First-principles data

Formula  Space group  Functional  Result
intermetallic BaCu  P6$_{3}$/mmc, hexagonal  r2SCAN+rVV10  volume 34.8 Å³/atom
gallium tantalum nitride Ga$_{2}$TaN$_{2}$  P6$_{3}$/mmc, hexagonal  r2SCAN+rVV10  volume 14.5 Å³/atom
calcium magnesium osmium hydride CaMg$_{2}$OsH$_{8}$  P$\bar{3}$m1, trigonal  DFT (r2SCAN)  scattering efficiency of the strongest Raman line between 1800 and 2800 cm⁻¹ 594.2 10⁻⁹ per cm and steradian
magnesium rhodium silicide MgRhSi  Pnma, orthorhombic  DFT-PBEsol  energy of formation -0.74 eV/atom